Simulation summary

With r2SCAN meta-GGA, we obtain for selenium-site bismuth (Bi_Se) in stannite CZTSe (1 in every 16 substituted) (remark: doubtful) a substitution energy E_sub of 1.80 eV.

Calculations on Ir substituting for Ru (site 1 of 2) in Hf5Ru3 (space group P4/mmm) (1 in 12) with DFT (PBEsol) yield a substitution energy E_sub of -0.56 eV.

With DFT (PBEsol), we obtain for Ag substituting for Pb (site 4 of 4) in Pb4SnS3Se2 (space group Imm2) (1 in 12) a substitution energy E_sub of 1.31 eV.

Calculations on As substituting for P (site 1 of 2) in Y5HfP6 (space group C2/m) (1 in 18) with HSE06 hybrid DFT (remark: doubtful: it includes the strain energy of another functional's geometry) yield a substitution energy E_sub of 0.21 eV.

Calculations on antimony-site tin (Sn_Sb) in FrNa2SbS4 (space group I-42m) (1 in every 4 substituted) with DFT (PBEsol) yield a substitution energy E_sub of 0.53 eV.

With SevenNet-l3i5 (machine-learned potential), we obtain for ytterbium-site hafnium (Hf_Yb) (3-fold site) in Yb5Cu2Cd (space group Fmmm) (1 in every 20 substituted) a substitution energy E_sub of 1.26 eV.

With HSE06 hybrid DFT, we obtain for Au substituting for Cu (4-fold site) in Ca2Cu3NiAs4 (space group P-4m2) (1 in 12) a substitution energy E_sub of 0.54 eV.

With PET-OMat-S (machine-learned potential), we obtain for lanthanum-site neodymium (Nd_La) in LaPtGe3 (space group I4mm) (1 in every 5 substituted) a substitution energy E_sub of 0.43 eV.

Calculations on sulfur-site antimony (Sb_S) in Mg4STe3 (space group Pmn21) (1 in every 4 substituted) with MS1 (remark: doubtful: it includes the strain energy of another functional's geometry) yield a substitution energy E_sub of 3.83 eV.

With HSE06 hybrid DFT, we obtain for tin-site gallium (Ga_Sn) (next to 3 Ge and 1 Sn) in Sn5SiGe6 (space group P1) (1 in every 10 substituted) (remark: doubtful: it includes the strain energy of another functional's geometry) a substitution energy E_sub of 0.00 eV.

With DFT (PBEsol), we obtain for cadmium-site zinc (Zn_Cd) in Cs3CdBr5 (space group I4/mcm) (1 in every 4 substituted) a substitution energy E_sub of -0.29 eV.

Calculations on silicon-site platinum (Pt_Si) in silica (space group P6322) (1 in every 12 substituted) with HSE06 hybrid DFT yield a substitution energy E_sub of 11.89 eV.

Calculations on chromium-site ruthenium (Ru_Cr) in CrIr3 (space group Pm-3m) (1 in every 8 substituted) with r2SCAN meta-GGA (remark: doubtful) yield a substitution energy E_sub of 0.80 eV.

Calculations on germanium-site lead (Pb_Ge) in Sn4GeSi3 (space group Amm2) (1 in every 4 substituted) with SCAN+rVV10 (remark: doubtful: it includes the strain energy of another functional's geometry) yield a substitution energy E_sub of 0.54 eV.

With HSE06 hybrid DFT, we obtain for selenium-site iodine (I_Se) (site 4 of 6) in CaAsSe3 (space group P1) (1 in every 18 substituted) (remark: doubtful: the cell, or its vacuum, may be too small for this result) a substitution energy E_sub of 0.51 eV.

With MS0, we obtain for zirconium-site tungsten (W_Zr) in ZrNi2Al5 (space group I4/mmm) (1 in every 5 substituted) (remark: doubtful: it includes the strain energy of another functional's geometry) a substitution energy E_sub of 2.16 eV.

Calculations on aluminum-site palladium (Pd_Al) in NiAs-type aluminum phosphide (1 in every 24 substituted) with DFT (PBEsol) yield a substitution energy E_sub of 0.38 eV.

With r2SCAN meta-GGA, we obtain for manganese-site vanadium in Cu3Au-type MnNi3 (1 in every 8 substituted) (remark: doubtful) a substitution energy E_sub of 0.01 eV.

Calculations on platinum-site bismuth (Bi_Pt) in Pt3In2 (space group P63/mmc) (1 in every 24 substituted) with r²SCAN+D3(BJ) (remark: doubtful: it includes the strain energy of another functional's geometry) yield a substitution energy E_sub of 2.18 eV.

With r2SCAN meta-GGA, we obtain for gallium-site aluminum (Al_Ga) in Ga2S2Se (space group I41md) (1 in every 12 substituted) a substitution energy E_sub of -0.96 eV.

With r2SCAN meta-GGA, we obtain for substitutional palladium (Pd_Au) (site 2 of 2) in gold (space group C2/m) (1 in every 27 substituted) a substitution energy E_sub of -0.37 eV.

With MACE-MPA-0 (machine-learned potential), we obtain for nickel-site palladium (Pd_Ni) in ZrNi4In (space group F-43m) (1 in every 16 substituted) a substitution energy E_sub of -0.03 eV.

Calculations on selenium-site bismuth (Bi_Se) (site 2 of 2) in Cu2Al2Se3Te (space group C2) (1 in every 12 substituted) with rev-vdW-DF2 (remark: doubtful: it includes the strain energy of another functional's geometry) yield a substitution energy E_sub of 2.37 eV.

With HSE06 hybrid DFT, we obtain for gold-site cadmium (Cd_Au) in Y2Au (space group Pnma) (1 in every 8 substituted) (remark: doubtful: it includes the strain energy of another functional's geometry) a substitution energy E_sub of 1.36 eV.

With SCAN+rVV10, we obtain for aluminum-site gallium (Ga_Al) in Zn2AlNO2 (space group Cmc21) (1 in every 6 substituted) (remark: doubtful: it includes the strain energy of another functional's geometry) a substitution energy E_sub of 2.61 eV.

Calculations on platinum-site tungsten (W_Pt) (next to 3 Pt and 3 Te) in Pt2Te3 (space group C2/m) (1 in every 12 substituted) with r²SCAN+rVV10 yield a substitution energy E_sub of 1.97 eV.

Calculations on antimony-site arsenic (As_Sb) (next to 4 Ca and 8 Sb) in calcium diantimonide (space group Fddd) (1 in every 16 substituted) with r2SCAN meta-GGA (remark: doubtful: it includes the strain energy of another functional's geometry) yield a substitution energy E_sub of 0.02 eV.

With PET-MAD-S 1.6 (machine-learned potential), we obtain for iridium-site platinum (Pt_Ir) in Sc4Ir2In (space group R-3m) (1 in every 8 substituted) a substitution energy E_sub of -0.78 eV.

With DFT (PBEsol), we obtain for calcium-site barium (Ba_Ca) in CaSc2In3 (space group P4/mmm) (1 in every 4 substituted) a substitution energy E_sub of 0.40 eV.

Calculations on aluminum-site cadmium (Cd_Al) in HfGaAl2 (space group I4/mmm) (1 in every 18 substituted) with HSE06 hybrid DFT yield a substitution energy E_sub of 1.04 eV.

Calculations on nitrogen-site phosphorus (P_N) in CaRuBN (space group P4/nmm) (1 in every 8 substituted) with r2SCAN meta-GGA yield a substitution energy E_sub of -0.44 eV.

Calculations on gallium-site tin (Sn_Ga) in TiIr2Ga (space group P4/mmm) (1 in every 8 substituted) with r2SCAN meta-GGA yield a substitution energy E_sub of 1.19 eV.